{"formula": "La₂NiGa₁₀", "sg": "I4/mmm, no. 139", "case": "(101)-oriented surface, Ga-terminated, with Ga, Ga, Ga and La beneath", "xc": "r2SCAN", "electron work function [eV]": 4.14}
{"formula": "Hf₂N₂Se", "sg": "P6₃/mmc, no. 194", "case": "nitrogen vacancy (V_N)", "xc": "DD-RSH-CAM", "remark": "further charges may be stable", "trap level Et − Ev (3+/2+) [eV]": 0.29, "trap depth Ec − Et (3+/2+) [eV]": 1.26, "trap level Et − Ev (2+/+) [eV]": 0.44, "trap depth Ec − Et (2+/+) [eV]": 1.11, "trap level Et − Ev (+/0) [eV]": 1.54, "trap depth Ec − Et (+/0) [eV]": 0.01}
{"formula": "BaSi₇P₁₀", "sg": "P1, no. 1", "case": "potassium substitutional on barium (K_Ba)", "xc": "r²SCAN with HSE06 band edges", "remark": "further charges may be stable", "trap level Et − Ev (0/-) [eV]": 0.36, "trap depth Ec − Et (0/-) [eV]": 1.02}
{"formula": "Ba₂AuAl", "sg": "R3m, no. 160", "xc": "r²SCAN+rVV10", "monolayer thickness between outermost atomic centers [Å]": 4.16, "lattice strain on going from bulk to free-standing monolayer [%]": 2.0, "d_interlayer (bulk) [Å]": 8.76, "shortest distance between atoms in adjacent layers [Å]": 5.08}
{"formula": "Mg2ZnO3", "sg": "P-3m1", "case": "interstitial H", "xc": "r²SCAN with HSE06 band edges", "unpaired electron count at charge +1": 0.00, "unpaired electron count at charge 0": 1, "unpaired electron count at charge -1": 0.00}
{"formula": "Y3Ge4", "sg": "Cmcm", "case": "(100) surface, ending in Y3Ge4 over Y3Ge4", "xc": "r2SCAN", "electron work function [eV]": 3.48}
{"formula": "Sr₃Al₄O₉", "sg": "P1̄, no. 2", "case": "(001)-oriented surface, Al-terminated, with 3 O beneath, from the bulk band edges", "xc": "HSE06", "conduction band minimum below the vacuum level [eV]": 1.20}
{"formula": "NaCrF₆", "sg": "Pnma, no. 62", "case": "(001)-oriented surface, F-terminated, with 2 F and Cr beneath", "xc": "r²SCAN+U", "height of occupied surface states above the valence-band maximum (VBM) [eV]": 0.60, "direction-averaged surface stress (tensile positive) [N/m]": 0.1}